At the PBEsol level, Au substituting for Ni in CuAl2-type Ta2Ni in I4/mcm (1 in 8) shows an energy of substitution of 0.96 eV.